We ran HISS on the (110) surface of HfNi8 (I4/mmm) (10.7 Å film) and found that its net magnetization is 0.6 μB per atom.
We ran LDA on MnNi$_{4}$Si$_{4}$Ge$_{2}$ (C2, No. 5) and found that its net magnetization is 0.3 μB per atom.
We ran r²SCAN on Sc$_{3}$Zr$_{3}$MnBiSb (P-6, No. 174) and found that its net magnetization is 0.2 μB per atom.
We ran r²SCAN on a FeAuZn(110) slab (P4/nmm, No. 129) (8.3 Å film) and found that its net magnetization is 0.9 μB per atom.
We ran HSE06 on a thin film exposing the (100) face of Co$_{2}$Pd$_{2}$Ni$_{5}$ (about 10 Å thick (on the ordered crystal's own axes), with Fe for the outermost Co) and found that its net magnetization is 1.2 μB per atom.
We ran HISS on the (010) surface of LaNiO3 (C2/c) (10.9 Å film) and found that its net magnetization is 0.2 μB per atom.
We ran r2SCAN+rVV10 on a sheet of FeNb2S6 (C2/m) (1 layer) and found that its net magnetization is 0.3 μB per atom.
We ran HISS on a CmCl$_{3}$(0001) slab (P6$_{3}$/m, No. 176) (6.2 Å film) and found that its net magnetization is 1.8 μB per atom.
We ran r²SCAN on a CrCo$_{5}$Al$_{4}$(110) slab (P4/mmm, No. 123) (4.0 Å film) (remark: doubtful) and found that its net magnetization is 0.5 μB per atom.
We ran LDA on a CrRuIrGa(110) slab (F-43m, No. 216) (6.3 Å film) (remark: not the ground state) and found that its net magnetization is 0.5 μB per atom.
When CrIr$_{2}$Rh (I4/mmm, No. 139) is calculated with r²SCAN, the net magnetization is 0.4 μB per atom.
When Ir$_{2}$Co$_{3}$Rh (Pmm2, No. 25) is calculated with PBEsol (remark: doubtful), the net magnetization is 0.7 μB per atom.
When Sc$_{2}$CoIn (P4/mmm, No. 123) is calculated with N12, the net magnetization is 0.2 μB per atom.
When a thin film exposing the (11-20) face of MnFe$_{2}$Co (about 7 Å thick, with Pd for the outermost Mn) is calculated with PBEsol (remark: doubtful), the net magnetization is 1.0 μB per atom.
When Hf$_{3}$FeRh$_{2}$ (P4/mmm, No. 123) is calculated with LDA, the net magnetization is 0.1 μB per atom.
When a 2D form of Cr$_{2}$Te$_{2}$BrI (Pmm2, No. 25) (2 layers) is calculated with rVV10, the net magnetization is 1.0 μB per atom.
We ran BEEF-vdW on a NiWO$_{4}$(010) slab (P2$_{1}$/c, No. 14) (9.3 Å film) and found that its net magnetization is 0.3 μB per atom.
We ran r²SCAN on HfV (Pm-3m) and found that its net magnetization is 1.5 μB per atom.
We ran vdW-DF2 on a V$_{5}$MoFe$_{4}$(110) slab (P4/mmm, No. 123) (8.2 Å film) (remark: doubtful) and found that its net magnetization is 0.2 μB per atom.
When VFe$_{2}$Ni$_{3}$ (P4/mmm, No. 123) is calculated with optPBE-vdW, the net magnetization is 1.0 μB per atom.
We ran PBEsol on Mn$_{4}$Co$_{8}$ZnIn$_{3}$ (Pm-3m, No. 221) and found that its net magnetization is 1.0 μB per atom.
When a Rh$_{4}$Co$_{5}$(110) slab (I4/mmm, No. 139) (10.8 Å film) is calculated with rMS-RPBEl, the net magnetization is 1.4 μB per atom.
When a Co$_{5}$InAl$_{4}$(101) slab (P4/mmm, No. 123) (11.1 Å film) is calculated with r²SCAN (remark: doubtful), the net magnetization is 0.3 μB per atom.
When a Hf$_{3}$MnIr$_{2}$(110) slab (P4/mmm, No. 123) (4.6 Å film) is calculated with PBEsol+SOC, the net magnetization is 0.4 μB per atom.